low-density a-InGaZnO$_{4}$ (ρ = 5.24 g/cm³), Zn atom (bonded to 3 O; to 4 O without the defect; 2.51 Å from the defect) at an O vacancy (charge 0; the missing O was bonded to 2 Ga and 2 Zn; nearest metals Ga at 1.5 Å, Ga at 1.6 Å, Zn at 2.5 Å, Zn at 3.3 Å and Zn at 3.6 Å) by r2SCAN (remark: not checked against measurements; a learned potential made the glass; with the core hole its sign may differ) => initial-state Zn 1s core-level binding energy shift relative to the Zn average in the defect-free film 0.82 eV, initial-state ΔBE(Zn 1s) vs. the same atom without the defect 0.14 eV